DFT results

| formula | case | theory | remark | result |
|---|---|---|---|---|
| wurtzite-type GaN containing 4.17 at.% substitutional phosphorus on an anion basis | no applied stress, Ga48P2N46 supercell, polarity inversion in 48 f.u. via the lowest-energy unconstrained route found | r2SCAN+rVV10 | - | volume per cation site (at the transition state) 23.62 Å³; c/a ratio (at the transition state) 1.627; theoretical band gap (at the transition state) 1.7 eV |
| wurtzite ZnO doped with 8.33% Be on the cation sites | (0001) film with εxx = εyy = +1% in the film plane, one Zn44Be4O48 SQS supercell, all dipoles reversed together via the layered hexagonal structure | r2SCAN+rVV10 | - | volume per cation site (at the transition state) 21.50 Å³; c/a ratio (at the transition state) 1.501; theoretical band gap (at the transition state) 1.6 eV |
| polar Pca2₁ phase of HfO2 with 6.25 cat.% Sn | Hf30Sn2O64 SQS supercell, one configuration, matched to the polar phase's (111) plane at -2% biaxial strain, own lowest-energy orientation | r2SCAN+rVV10 | - | volume per cation site 32.32 Å³; mean in-plane stress (positive if tensile) -9.0 GPa |
| Pca2₁ HfO2 with Sc on 6.25% and W on 3.12% of the cation sites | zero external stress, one special quasi-random Hf29Sc2WO64 cell, domain-wall-free switching with interchange of the spacer and polar layers | r2SCAN+rVV10 | another path to the same state is lower | volume per cation site (at the transition state) 35.02 Å³; theoretical band gap (at the transition state) 3.3 eV |
| wurtzite AlN doped with 8.33% Y on the cation sites | (0001) film under +1% biaxial strain, one quasirandom Al44Y4N48 supercell, lowest of the unconstrained polarization-reversal paths found, 48 f.u. reversed | r2SCAN+rVV10 | - | volume per cation site (at the transition state) 22.34 Å³; c/a ratio (at the transition state) 1.577; theoretical band gap (at the transition state) 3.8 eV |
| antipolar orthorhombic (Pbca) ZrO2 with Ce on 12.5% of the cation sites | clamped to the polar phase's (111) plane at +2% biaxial strain, in its own lowest orientation, one quasi-random Zr28Ce4O64 cell | r2SCAN+rVV10 | - | volume per cation site 35.51 Å³; mean in-plane stress (positive if tensile) 7.6 GPa |
| Sn-doped antipolar orthorhombic Pbca Hf0.5Zr0.5O2 with 6.25% of the cation sites occupied by Sn | Hf15Zr15Sn2O64 SQS supercell, one configuration, matched to the polar phase's (001) plane at 0% biaxial strain, own lowest-energy orientation | r2SCAN+rVV10 | - | volume per cation site 33.17 Å³; mean in-plane stress (positive if tensile) -0.3 GPa |
| wurtzite ZnO doped with Zr (2.08% of cation sites), charge-compensated by cation vacancies (2.08% of cation sites) | σ = 0, Zn46ZrO48 SQS (one configuration), homogeneous P reversal, wurtzite → h-BN-like → inverted wurtzite | r2SCAN+rVV10 | - | volume per cation site (at the transition state) 22.57 Å³; c/a ratio (at the transition state) 1.309; theoretical band gap (at the transition state) 1.5 eV |
| Pca2₁ HfO2 with Mg on 6.25% and W on 6.25% of the cation sites | relaxed lattice parameters and positions (zero stress), one Hf28Mg2W2O64 SQS, no configurational averaging | r2SCAN+rVV10 | - | volume per cation site 32.83 Å³; mean polar displacement of the anions from their fluorite sites 0.276 Å |
| polar orthorhombic (Pca21) HfO2 with La on 6.25% of the cation sites and compensating vacancies on 1.56% of the O sites | clamped to the polar phase's (111) plane at +3% biaxial strain, in its own lowest orientation, one quasi-random Hf30La2O63 cell | r2SCAN+rVV10 | - | volume per cation site 34.94 Å³; mean in-plane stress (positive if tensile) 8.0 GPa |
| Pca2₁ ZrO2 with Ge on 6.25% and Sn on 6.25% of the cation sites | zero stress, one Zr28Ge2Sn2O64 SQS supercell, coherent switching, oxygen moving across the cation planes, Pbcm pathway | r2SCAN+rVV10 | - | volume per cation site (at the transition state) 32.67 Å³; theoretical band gap (at the transition state) 4.0 eV |
| polar orthorhombic (Pca21) Hf0.5Zr0.5O2 with Ce on 12.5% of the cation sites | (111) film at -2% biaxial strain, one quasi-random Hf14Zr14Ce4O64 cell, uniform polarization reversal with the polar and spacer layers swapping roles | r2SCAN+rVV10 | - | volume per cation site (at the transition state) 34.20 Å³; theoretical band gap (at the transition state) 2.5 eV |
| Hf0.5Zr0.5O2 in space group Pca2₁ (No. 29) | (011) film under -1% biaxial strain, one quasirandom Hf16Zr16O64 supercell, lowest of the unconstrained polarization-reversal paths found, 32 f.u. reversed | r2SCAN+rVV10 | - | volume per cation site (at the transition state) 33.54 Å³; theoretical band gap (at the transition state) 4.7 eV |
| wurtzite AlN with Mg on 25% of the cation sites and V on 12.5% of the cation sites | stress-free, one quasi-random Al30Mg12V6N48 cell, lowest unconstrained path found for polarization reversal in 48 formula units | r2SCAN+rVV10 | - | volume per cation site (at the transition state) 22.33 Å³; c/a ratio (at the transition state) 1.587; theoretical band gap (at the transition state) 0.7 eV |
| polar o-ZrO2 co-doped with cation-site V (12.5%) and anion-site N (6.25%) | zero stress, single Zr28V4O60N4 SQS, homogeneous polarization switching via the tetragonal phase | r2SCAN+rVV10 | the polar phase is strongly distorted; a more distorted form of the stress-free polar phase is lower | volume per cation site (at the transition state) 33.81 Å³; theoretical band gap (at the transition state) 2.2 eV |
| polar orthorhombic (Pca21) HfO2 with Li on 6.25% of the cation sites and compensating vacancies on 4.69% of the O sites | relaxed lattice parameters and positions (zero stress), one Hf30Li2O61 SQS, no configurational averaging | r2SCAN+rVV10 | - | volume per cation site 33.11 Å³; mean polar displacement of the anions from their fluorite sites 0.212 Å |